With DFT-r2SCAN, we obtain for La3NiSn7 in Amm2 a lightness in the CIE L*a*b* color space of 80, a CIELAB a* of 0.00, a yellowness (b*) of -1 and a CIELAB chroma C* of 1.

With DFT-r2SCAN, we obtain for AuS₂Ta₁₄ in R3̄ a lightness in the CIE L*a*b* color space of 79, a CIELAB a* of 1, a yellowness (b*) of 2 and a CIELAB chroma C* of 2.

With DFT-r2SCAN, we obtain for Co2AuTe4 in Fd-3m a lightness in the CIE L*a*b* color space of 73, a CIELAB a* of 0.00, a yellowness (b*) of 1 and a CIELAB chroma C* of 1.

With DFT-r2SCAN, we obtain for Ag₇Al₂Au₂ in C2/m a lightness in the CIE L*a*b* color space of 85, a CIELAB a* of 2, a yellowness (b*) of 0.00 and a CIELAB chroma C* of 2.

With DFT-r2SCAN, we obtain for Au₆GeZn in I4/mmm a lightness in the CIE L*a*b* color space of 84, a CIELAB a* of 5, a yellowness (b*) of 6 and a CIELAB chroma C* of 8.

With DFT-r2SCAN, we obtain for Mo₃TaW₈ in C2/m a lightness in the CIE L*a*b* color space of 80, a CIELAB a* of 1, a yellowness (b*) of 2 and a CIELAB chroma C* of 3.

Calculations on BaLa₂RuY in P4/mmm with DFT-r2SCAN yield a lightness in the CIE L*a*b* color space of 78, a CIELAB a* of -1, a yellowness (b*) of -2 and a CIELAB chroma C* of 3.

Calculations on Ti2MoIr in P4/mmm with DFT-r2SCAN yield a lightness in the CIE L*a*b* color space of 82, a CIELAB a* of 1, a yellowness (b*) of 3 and a CIELAB chroma C* of 3.

With DFT-r2SCAN, we obtain for Co₃Cr in Pmmn a lightness in the CIE L*a*b* color space of 86, a CIELAB a* of -1, a yellowness (b*) of 1 and a CIELAB chroma C* of 1.

With DFT-r2SCAN, we obtain for TiPdPt6 in P4/mmm a lightness in the CIE L*a*b* color space of 88, a CIELAB a* of 1, a yellowness (b*) of -1 and a CIELAB chroma C* of 1.

Calculations on Ir₂Rh in Immm with DFT-r2SCAN yield a lightness in the CIE L*a*b* color space of 90, a CIELAB a* of -1, a yellowness (b*) of 0.00 and a CIELAB chroma C* of 1.

With DFT-r2SCAN, we obtain for Cu₄Ga₂Zr₃ in C2/m a lightness in the CIE L*a*b* color space of 75, a CIELAB a* of 2, a yellowness (b*) of 4 and a CIELAB chroma C* of 5.

With DFT-r2SCAN, we obtain for Al₂Mo₃V₃ in R32 a lightness in the CIE L*a*b* color space of 81, a CIELAB a* of 0.00, a yellowness (b*) of 0.00 and a CIELAB chroma C* of 0.00.

Calculations on B₅Cu₃Pd₉ in P6̄2m with DFT-r2SCAN yield a lightness in the CIE L*a*b* color space of 80, a CIELAB a* of 0.00, a yellowness (b*) of 7 and a CIELAB chroma C* of 7.

With DFT-r2SCAN, we obtain for Ge₄IrSr₂Zn₃ in P4̄m2 a lightness in the CIE L*a*b* color space of 74, a CIELAB a* of 6, a yellowness (b*) of -6 and a CIELAB chroma C* of 9.

With DFT-r2SCAN, we obtain for Ag₃Au₂Ca₄ in P3̄m1 a lightness in the CIE L*a*b* color space of 83, a CIELAB a* of 4, a yellowness (b*) of -1 and a CIELAB chroma C* of 4.